DFT results

We ran DFT-r2SCAN on SrCa3Pt in C2 and found that its NN Ca–Pt separation is 2.81 Å and its NN Sr–Pt separation is 2.94 Å. When WPt2Cu in P4/mmm is calculated with DFT-r2SCAN, the NN Pt–Cu separation is 2.67 Å and the NN W–Pt separation is 2.74 Å. When C8H2CrN2O5 in C2/c is calculated with r2SCAN+rVV10, the NN C–H separation is 1.09 Å, the NN C–O separation is 1.14 Å, the NN C–N separation is 1.17 Å and the NN Cr–C separation is 1.87 Å. We ran DFT-r2SCAN on Pr3ReO7 in Cmcm and found that its NN Re–O separation is 1.96 Å and its NN Pr–O separation is 2.31 Å.